DFT results

Task: estimate the r²SCAN result for B$_{4}$N$_{2}$PAs in Cm, #8.
Answer: average B-site bond length (first coordination sphere) 1.759 angstrom